## tungsten thermal ALD on the W(110) surface by alternating WO2Cl2 and N2H4 pulses, doses: 10 Pa for 2 s then 100 Pa for 10 s, with 5 s purges
a mean-field microkinetic model on r2SCAN+rVV10//rev-vdW-DF2 (worse than guessing on published processes) results
remark: this model missed its lab check; saturation is unsure, as dense layers rebuild the surface; no growth of W; that may be false, as this functional puts deposition too far uphill
net growth per cycle of tungsten at a deposition temperature of 400 °C: 0.00 atoms/nm²